At the PBE level, Tc4YCa (No. 216) shows a net spin moment of 0.00 μ_B/atom.